Computed values

Crystal; Case; Theory; Remark; O 1s XPS binding energy shift (initial-state approximation) referenced to the mean of all O sites in the defect-free film [eV]; O 1s BE shift (initial state only, same atom, defective minus pristine) [eV]
amorphous ternary oxide containing indium and gallium in a mole ratio of 1 to 1; "O atom (bonded to 2 In and 1 Ga; 3.41 Å from the defect) at an O vacancy holding two H (charge 0; as two H on metals; the missing O was bonded to 3 In and 1 Ga; nearest metals In at 1.9 Å, In at 2.1 Å, Ga at 2.4 Å, In at 2.5 Å and In at 3.9 Å)"; r2SCAN meta-GGA; "not checked against measurements; a learned potential made the glass; with the core hole its sign may differ"; -0.32; -0.15
amorphous Ga-Zn oxide (Ga:Zn = 1:1); "O atom (bonded to 2 Ga and 1 Zn; 3.14 Å from the defect) at an O vacancy (charge 0; the missing O was bonded to 2 Ga and 1 Zn; nearest metals Ga at 1.4 Å, Zn at 1.9 Å, Ga at 2.0 Å, Ga at 3.3 Å and Ga at 3.4 Å)"; r2SCAN meta-GGA; "not checked against measurements; a learned potential made the glass; with the core hole its sign may differ"; -0.25; -0.34
amorphous In-Ga-Zn-O (In:Ga:Zn = 3:2:1); "O atom (bonded to 3 In and 1 Zn; 3.34 Å from the defect) at interstitial H (charge -1; as a hydroxyl; nearest metals Zn at 2.4 Å, Ga at 2.4 Å, Ga at 2.5 Å, Ga at 2.7 Å and In at 2.9 Å)"; r2SCAN meta-GGA; "not checked against measurements; a learned potential made the glass; metals trap two of the electrons, and in HSE06 such forms are almost never as stable as charge +1; includes a lasting rearrangement of the glass; without the cell's charged background, about 0.2 eV higher per unit of positive charge; with the core hole its sign may differ"; 0.39; 0.06
amorphous ternary oxide containing indium and zinc in a mole ratio of 5 to 1; "O atom (bonded to 3 In; 3.04 Å from the defect) at an O vacancy (charge +2; the missing O was bonded to 4 In; nearest metals In at 2.2 Å, In at 2.2 Å, In at 2.4 Å, In at 2.4 Å and In at 3.0 Å)"; r2SCAN meta-GGA; "not checked against measurements; a learned potential made the glass; without the cell's charged background, about 0.2 eV higher per unit of positive charge; with the core hole its sign may differ"; 0.09; 0.05